Calculated properties

When nitrogen replacing oxygen (N_O) in ordered Hf₀.₅Zr₀.₅O₂ (space group Pc, No. 7) (polar orthorhombic phase, Hf and Zr in alternate (001) planes, charge +3, at a 3-fold site of O, C1 symmetry, local vibrational mode: the highest of 2, mainly a stretch of O-N) is calculated with PBEsol at r2SCAN's lattice (remark: its lab check passed, but had no case like this; the structure may be metastable in r2SCAN), the harmonic vibrational frequency is 934 cm^-1.
We ran r2SCAN+rVV10 on the band of the bend of OH bonded to Si (mixed with the Si-O stretch of OH bonded to Si; one mode per cell) at the reacting site before the step O-HfCl3* + H2S → O-HfCl2(SH)* + HCl (earlier: HfCl4 binds at O-H and loses Cl as HCl) on α-cristobalite SiO2(101) with 4.9 single silanols per nm² (1.6 nm² cell) (remark: such values missed their lab check in r2SCAN+rVV10) and found that its harmonic frequency is 911 cm^-1.
We ran r2SCAN+rVV10 on a gain peak (mostly the rock of CH3 bonded to C; the lower in wavenumber of 2 such) in the infrared difference spectrum (after less before, reacting groups only, field normal to the surface, 20 cm-1 line width) of the step Hf(NEtMe)4 → Hf(NEtMe)3* + NEtMe* on bare β-Si3N4(0001) (1.5 nm² cell) (remark: such values missed their lab check in r2SCAN+rVV10; the product may have lower forms) and found that its harmonic frequency is 1005 cm^-1.
When the band of the bend of OH bonded to two Al (the 3rd highest in wavenumber of 4 such; 2 modes per cell) at the reacting site after the step O-H* + MoOCl4 → O-MoOCl3* + HCl on hydroxylated (0001) surface of α-Al₂O₃ at a bridging OH coverage of 15.3 nm⁻² (1.4 nm² supercell) is calculated with rev-vdW-DF2 (remark: such values missed their lab check in r2SCAN+rVV10; the product may have lower forms; less sure, as it couples to atoms that were held), the intensity-weighted ⟨ν̃_harm⟩ is 822 cm^-1.
When the arsenic–carbon complex (As_C–Cᵢ) in cubic diamond (carbon) (charge 0, Cs symmetry, local vibrational mode: the highest of 4 found about its light atoms, mainly a stretch of C-C) is calculated with HSE06 at r2SCAN's lattice (remark: the defect's name may not fit its relaxed structure; the defect has a further local mode, which wasn't calculated), the harmonic vibrational frequency is 1859 cm^-1.
We ran rev-vdW-DF2 on the band of the bend of OH bonded to three Hf (mixed with the bend of OH bonded to two Hf; antisymmetric Hf-O stretch of O bonded to three Hf; the lower in wavenumber of 2 such; one mode per cell) at the reacting site after the step O-H* + HfCl4 → O-HfCl3* + HCl on hydroxylated monoclinic HfO2(001), with 7.6 bridging OH per nm² (1.1 nm² cell) (remark: such values missed their lab check in r2SCAN+rVV10; the product may have lower forms; less sure, as it couples to atoms that were held) and found that its harmonic frequency is 555 cm^-1.
We ran rev-vdW-DF2 on the band of the Ge-Cl stretch of Cl bonded to Ge (4 modes per cell) on Cl-terminated Si₀.₅Ge₀.₅(100)-(2×1) (one Cl per dimer atom) (1.2 nm² supercell) (remark: one random arrangement of the alloy) and found that its intensity-weighted ⟨ν̃_harm⟩ is 384 cm^-1.
When the band of the symmetric C-H stretch of CH3 bonded to N (4 modes per cell) at the reacting site after the step Hf(NMe2)4 → Hf(NMe2)3* + NMe2* on clean (0001) surface of ruthenium (1.0 nm² supercell) is calculated with r2SCAN+rVV10 (remark: such values missed their lab check in r2SCAN+rVV10; the product may have lower forms), the intensity-weighted ⟨ν̃_harm⟩ is 2910 cm^-1, the anharmonic frequency (Morse estimate) is 2771 cm^-1 and the harmonic wavenumber ν̃ of the deuterated analogue (D instead of H) is 2090 cm^-1.
We ran HSE06 at r2SCAN's lattice on the zinc–hydrogen complex (Zn_Ga–Hᵢ) in hexagonal gallium(III) nitride (charge 0, C3v symmetry, local vibrational mode: the 2nd highest of 3, 2-fold degenerate) (remark: may lie within the host's longitudinal optical band) and found that its harmonic vibrational frequency is 759 cm^-1.
We ran ωB97X-D3(BJ) on gaseous RhO3 (name: rhodium trioxide) and found that its harmonic vibrational frequency of mode 1 of 6 (ascending order) is 184 cm^-1, its harmonic vibrational frequency of mode 2 of 6 (ascending order) is 237 cm^-1, its harmonic vibrational frequency of mode 3 of 6 (ascending order) is 292 cm^-1, its harmonic vibrational frequency of mode 4 of 6 (ascending order) is 676 cm^-1, its harmonic vibrational frequency of mode 5 of 6 (ascending order) is 800 cm^-1 and its harmonic vibrational frequency of mode 6 of 6 (ascending order) is 862 cm^-1.
When the band of the symmetric N-C stretch of CH3 bonded to N (mixed with the rock of CH3 bonded to N; one mode per cell) at the reacting site after the step SiMe3(NMe2) → SiMe3* + NMe2* on bare AlN(10-10) (0.9 nm² supercell) is calculated with r2SCAN+rVV10 (remark: the product may have lower forms), the harmonic frequency is 981 cm^-1 and the harmonic wavenumber ν̃ of the deuterated analogue (D instead of H) is 829 cm^-1.
We ran PBEsol on the band of the wag of BH2 bonded to Ge and Si (one mode per cell) at the reacting site after the step BH3(g) + H* → BH2* + H2(g) (at a surface Ge atom next to Si) on Si(001)-(2×1) surface covered with adsorbed hydrogen (2.4 nm² supercell) (remark: the product may have lower forms) and found that its harmonic frequency is 752 cm^-1.
When gaseous OsI2 (name: osmium diiodide) is calculated with ωB97X-D3(BJ), the harmonic vibrational frequency of mode 1 of 4 (ascending order) is 34 cm^-1, the harmonic vibrational frequency of mode 2 of 4 (ascending order) is 34 cm^-1, the harmonic vibrational frequency of mode 3 of 4 (ascending order) is 187 cm^-1 and the harmonic vibrational frequency of mode 4 of 4 (ascending order) is 258 cm^-1.
We ran RPBE at r2SCAN's lattice on the aluminum–hydrogen complex (Al_Ti–Hᵢ) in anatase (titania) (charge 0, C1 symmetry, local vibrational mode: the 2nd highest of 2, a bend or wag of H across its bond to O) and found that its harmonic vibrational frequency is 950 cm^-1.
We ran ωB97X-D3(BJ) on gaseous InI2 (name: indium diiodide) and found that its harmonic vibrational frequency of mode 1 of 3 (ascending order) is 46 cm^-1, its harmonic vibrational frequency of mode 2 of 3 (ascending order) is 183 cm^-1 and its harmonic vibrational frequency of mode 3 of 3 (ascending order) is 232 cm^-1.
When the band of the bend of GeH bonded to two Ge (mixed with the bend of H bonded to two Ge; the lower in wavenumber of 2 such; one mode per cell) at the reacting site after the step H* + H* → H2(g) (with both atoms from the first of two neighbouring top atoms that aren't dimerised (GeH-H and GeH-H); each site atom also has an outer H) on H-covered Ge(001)-2×1 (2.6 nm² cell) is calculated with rev-vdW-DF2 (remark: the product may have lower forms), the harmonic frequency is 335 cm^-1.
We ran ωB97X-D3(BJ) on gaseous MnO2F (name: fluorodioxomanganese) (remark: a ground state's spin is unsure) and found that its harmonic vibrational frequency of mode 1 of 6 (ascending order) is 148 cm^-1, its harmonic vibrational frequency of mode 2 of 6 (ascending order) is 231 cm^-1, its harmonic vibrational frequency of mode 3 of 6 (ascending order) is 347 cm^-1, its harmonic vibrational frequency of mode 4 of 6 (ascending order) is 732 cm^-1, its harmonic vibrational frequency of mode 5 of 6 (ascending order) is 1083 cm^-1 and its harmonic vibrational frequency of mode 6 of 6 (ascending order) is 1131 cm^-1.
We ran PBEsol on the band of the bend of OH bonded to Hf and Zr (mixed with the Hf-O stretch of OH bonded to Hf and Zr; the 3rd highest in wavenumber of 3 such; one mode per cell) at the reacting site after the step O-H* + HfCl4 → O-HfCl3* + HCl on hydroxylated m-ZrO₂(-111) with 4.5 bridging OH/nm² (1.3 nm² supercell) (remark: such values missed their lab check in r2SCAN+rVV10; the product may have lower forms) and found that its harmonic frequency is 464 cm^-1.
We ran RPBE at r2SCAN's lattice on the boron–hydrogen complex (B_Mg–Hᵢ) in rock-salt magnesia (charge +2, Cs symmetry, local vibrational mode: the 2nd highest of 7, mainly a stretch of O-B) (remark: its lab check passed, but had no case like this) and found that its harmonic vibrational frequency is 1174 cm^-1.
When a vacancy of O next to interstitial H in HfSiO4 (space group I41/amd) (charge +1, Cs symmetry, local vibrational mode: the 2nd highest of 2, a bend or wag of H across its bond to Si, in a phonon gap) is calculated with HSE06 at r2SCAN's lattice (remark: its lab check passed, but had no case like this; the H fills the vacancy), the harmonic vibrational frequency is 780 cm^-1.
We ran RPBE at r2SCAN's lattice on the carbon–hydrogen complex (C_O–Hᵢ) in bixbyite indium sesquioxide (charge -1, C1 symmetry, local vibrational mode: the 3rd highest of 4, an asymmetric In-C-In stretch) (remark: its lab check passed, but had no case like this) and found that its harmonic vibrational frequency is 692 cm^-1.
When C on O's site next to interstitial Ga in beta-Ga2O3 (space group C2/m) (charge +1, at a 3-fold site of O and a 4-fold site of Ga, C1 but nearly Cs symmetry, local vibrational mode: the only one) is calculated with RPBE at r2SCAN's lattice (remark: its lab check passed, but had no case like this), the harmonic vibrational frequency is 928 cm^-1.
We ran ωB97X-D3(BJ) on gaseous Zn(SH) (name: (sulfanyl)zinc) and found that its harmonic vibrational frequency of mode 1 of 3 (ascending order) is 348 cm^-1, its harmonic vibrational frequency of mode 2 of 3 (ascending order) is 593 cm^-1 and its harmonic vibrational frequency of mode 3 of 3 (ascending order) is 2740 cm^-1.
When the carbon–hydrogen complex (C_N–Hᵢ) in sinoite (disilicon dinitride oxide) (charge 0, C1 symmetry, local vibrational mode: the only one, mainly a stretch of C-H) is calculated with PBEsol at r2SCAN's lattice, the harmonic vibrational frequency is 2902 cm^-1.
When the boron–hydrogen complex (B_N–Hᵢ) in h-boron nitride (at the measured lattice, charge -1, Cs symmetry, local vibrational mode: the only one, mainly a stretch of B-H) is calculated with PBEsol, the harmonic vibrational frequency is 2436 cm^-1.
We ran ωB97X-D3(BJ) on gaseous RuH3 (name: ruthenium trihydride) and found that its harmonic vibrational frequency of mode 1 of 6 (ascending order) is 594 cm^-1, its harmonic vibrational frequency of mode 2 of 6 (ascending order) is 738 cm^-1, its harmonic vibrational frequency of mode 3 of 6 (ascending order) is 739 cm^-1, its harmonic vibrational frequency of mode 4 of 6 (ascending order) is 2130 cm^-1, its harmonic vibrational frequency of mode 5 of 6 (ascending order) is 2130 cm^-1 and its harmonic vibrational frequency of mode 6 of 6 (ascending order) is 2218 cm^-1.
When gaseous HfF2Cl⁻ (singlet, anion of: chlorodifluorohafnium) is calculated with ωB97X-D3(BJ), the harmonic vibrational frequency of mode 1 of 6 (ascending order) is 65 cm^-1, the harmonic vibrational frequency of mode 2 of 6 (ascending order) is 87 cm^-1, the harmonic vibrational frequency of mode 3 of 6 (ascending order) is 113 cm^-1, the harmonic vibrational frequency of mode 4 of 6 (ascending order) is 316 cm^-1, the harmonic vibrational frequency of mode 5 of 6 (ascending order) is 576 cm^-1 and the harmonic vibrational frequency of mode 6 of 6 (ascending order) is 584 cm^-1.
We ran r2SCAN on the aluminum–oxygen complex (Al_Zn–Oᵢ) in InGaZnO₄ (IGZO) (space group P2/m, No. 10) (Ga and Zn ordered in rows, charge -1, C1 symmetry, local vibrational mode: the highest of 5 found about its light atoms) (remark: its lab check passed, but had no case like this; further local modes may be missing) and found that its harmonic vibrational frequency is 945 cm^-1, its harmonic mode frequency ω (84-site supercell, Brillouin zone sampled at one point) is 945 cm^-1 and its ¹⁸O-labelled mode wavenumber in the harmonic approximation (label replacing one ¹⁶O at 1.78 Å from the Al of the defect) is 941 cm^-1.
We ran ωB97X-D3(BJ) on gaseous ZnHCl⁻ (doublet, anion of: chlorohydridozinc) and found that its harmonic vibrational frequency of mode 1 of 3 (ascending order) is 263 cm^-1, its harmonic vibrational frequency of mode 2 of 3 (ascending order) is 444 cm^-1 and its harmonic vibrational frequency of mode 3 of 3 (ascending order) is 1508 cm^-1.
We ran RPBE at r2SCAN's lattice on C on O's site in wurtzite ZnO (space group P63mc) (charge 0, Cs symmetry, local vibrational mode: the only one) (remark: its lab check passed, but had no case like this; may lie within the host's longitudinal optical band) and found that its harmonic mode frequency ω (72-site supercell, Brillouin zone sampled at one point) is 614 cm^-1.
We ran PBEsol at r2SCAN's lattice on interstitial H next to interstitial H in Cu2O (space group Pn-3m) (charge 0, C1 symmetry, local vibrational mode: the 3rd highest of 6 found about its light atoms) (remark: the structure may be metastable in r2SCAN; the defect has a further local mode, which wasn't calculated) and found that its harmonic vibrational frequency is 1218 cm^-1.